formula  symmetry  system  functional  result
Cs2TlBr5  Pnma  (100) surface, ending in Cs over 3 Br  r2SCAN+rVV10  height of occupied surface states above the valence-band maximum (VBM) 0.24 eV; isotropic surface stress f (tensile positive) 0.0 N/m
FeVMoO7  P-1  (101) surface, ending in O (out of FeO2) over Mo, 2 O, O, FeO (out of FeO2) and 2 O  r2SCAN+U  height of occupied surface states above the valence-band maximum (VBM) 0.57 eV; isotropic surface stress f (tensile positive) 0.8 N/m
PtSnS(120) surface  Pca2₁, no. 29  Pt-terminated, with Sn₂S₂ beneath  r2SCAN meta-GGA  height of occupied surface states above the valence-band maximum (VBM) 0.18 eV; energy of the lowest unoccupied surface state below the CBM 0.23 eV; isotropic surface stress f (tensile positive) 0.1 N/m
In(SeO₃)(OH)  P1̄, no. 2  (010)-oriented surface, terminated by 2 O, with Se beneath  r2SCAN meta-GGA  height of occupied surface states above the valence-band maximum (VBM) 0.13 eV; isotropic surface stress f (tensile positive) 0.1 N/m